First-principles data

crystal & space group & functional & calculated band gap [eV] \\
\hline
W2V2Ba6O17 & R3m, no. 160 & HSE06 & 3.61 \\
Rb2FeF6 & I4/mmm & r2SCAN & 1.02 \\